DFT results

* Mg₄Rh₂Ag₃ (space group P3̄m1), neutral point defect Ag_{Rh}, 36 atoms/cell: HSE06 density of electronic states g(E) within roughly 0.4 eV on either side of the Fermi level 0.229 states/eV per atom
* L12 Fe3Pt (space group Pm-3m), Ag substituting for Fe, 1 in 24: r²SCAN (remark: doubtful: the cells may differ in a second way, such as a distortion that only some of them made, so their differences needn't come from the stated change) density of electronic states g(E) within roughly 0.4 eV on either side of the Fermi level 0.751 states/eV per atom, spin polarization near the Fermi level -72.05 %, total spin moment per cell 71.73 μB, maximum local spin moment 3.216 μB
* HfV₃Al₂C₂ (space group P3m1), point defect Ti_{V} (site 3 of 3), substitution level 1/12: SOGGA11 ΔE_sub -0.4 eV
* Ni3CuS8 (space group R-3): r²SCAN (remark: doubtful: the cells may be in different spin or electronic states, so their differences needn't come from the stated change) density of electronic states g(E) within roughly 0.4 eV on either side of the Fermi level 0.631 states/eV per atom
* VCl2I (space group Amm2): r²SCAN+rVV10 spin polarization near the Fermi level 98.18 %, maximum local spin moment 1.875 μB
* PbCdSnTe3 (space group Imm2), (100) surface, 4.4 Å film: LDA (remark: doubtful: it includes the strain energy of another functional's geometry) surface energy per unit area 0.4 J m-2
* Sc₂VInN (space group P4/mmm): r²SCAN a-axis lattice constant 4.492 Å, unit-cell parameter c 4.052 Å
* Hg₂Zn₃Se₄Te (space group R3m): Stillinger-Weber (force field) (remark: without LO-TO splitting) highest phonon wavenumber at q = 0 (without LO–TO splitting) 317 cm⁻¹
* Cd7Se5Te2 (space group R3m), neutral Cd-on-Te antisite (site 2 of 2), 42-atom cell: r²SCAN mean radial displacement of the defect's first coordination shell (positive outward) -0.201 Å, maximum host-atom displacement 1.007 Å
* dizirconium carbide (Zr₂C) (space group P3̄m1): vdW-DF-cx density of electronic states g(E) within roughly 0.4 eV on either side of the Fermi level 0.842 states/eV per atom
* Ag2HgGeS4 (space group I-4): PBE0 computed band gap 2.2 eV
* MgAg2Zn (space group Fm-3m), (110) surface, 6.8 Å film: r²SCAN surface energy per unit area 0.9 J m-2
* calcium metasilicate-walstromite: HISS computed largest eigenvalue gap in the neighborhood of the Fermi level 7.638 eV, computed E_LUMO − E_HOMO 7.638 eV
* vanadium aluminum carbide MAX phase (space group P6₃/mmc), point defect Cl_{C}, substitution level 1/8: HSE06 density of electronic states g(E) within roughly 0.4 eV on either side of the Fermi level 0.394 states/eV per atom
* InAl₃B₂P₆ (space group P3m1), neutral point defect V_{P} (site 6 of 6), 36 atoms/cell: LDA total spin moment per cell 0.984 μB, maximum local spin moment 0.118 μB
* Zr2FeSi2 (space group P4/mbm), (100) surface, 12.3 Å film: r²SCAN work function 3.7 eV